First-principles data

threefold-coordinated C atom with one dangling bond and three Si neighbours, near the interface between SiO2 and the polar (0001) and (000-1) faces of 4H-SiC (model no. 2), 1.0 Å deep in 4H-SiC, interface 2, C-face (000-1) 4H-SiC/SiO2 by DFT-HSE06 (remark: one site in one model; this method failed its lab check) => (0/-1) charge transition level above the VBM of 4H-SiC 1.58 eV